First-principles data

DFT (r2SCAN) gives the 30° Shockley partial in SiC (F-43m) (Burgers vector 1/6⟨112⟩, line along ⟨110⟩, glide plane (111), core structure: glide set, with its core atoms paired along the line, dipole array with cores 15 Å apart) (remark: not checked against measurements) a mean core energy of the C and Si cores for a core radius of one Burgers vector of 0.393 eV/Å, an average line energy of the C- and Si-terminated dislocation cores, sum of core, elastic strain and fault terms of 0.959 eV/Å, a pre-logarithmic factor of the dislocation elastic energy of 0.319 eV/Å and a dislocation excess volume per unit length (average of C and Si cores) of 1.2 Å³/Å. ωB97M-V/SMD//B3LYP-D4 predicts that the intermediate in the aqueous cleavage of the Si-N bond of Si(NHSiH3)2(OH)-NHSiH3 (a cluster model of silicon nitride) by two HF (3 further explicit waters, etchant at 1 mol/L, its parts already together, associative path; at this point: adduct) has a WBI of the Si–N bond to the leaving group of 0.38, an IAO-derived charge of the silicon center of 1.79 e, a charge of the departing N atom in the intrinsic atomic orbital basis of -0.94 e and a Wiberg bond order of the new Si–F bond of 0.47.